DFT-HSE06 run on three-coordinated O vacancy next to the La dopant in the polar phase of HfO₂ (Δμ(O) = −3 eV) finished: adiabatic detrapping energy of the first captured electron = 2.13 eV, structural relaxation energy associated with the first electron = 1.15 eV, Eb = 1.70 eV